In2AlP3 (space group C222), neutral P vacancy (next to 1 Al and 3 In), 24-atom cell, from the pure elements by optB88-vdW (remark: doubtful: it includes the strain energy of another functional's geometry) => defect formation energy 2.42 eV
ordered In0.8Al0.2As0.6Sb0.4 (11-20) (space group No. 160), 8.7 Å thick layer by optPBE-vdW (remark: doubtful: it includes the strain energy of another functional's geometry) => surface energy 0.45 J/m2
Mn5Si (110) (space group No. 123), 5.8 Å thick layer by MACE-MPA-0 (machine-learned potential) => surface energy 2.25 J/m2
GeAs2Te4 (space group No. 166), Au_Ge, 1 out of 4 by r2SCAN+SOC => computed gap between filled and empty levels 0.000 eV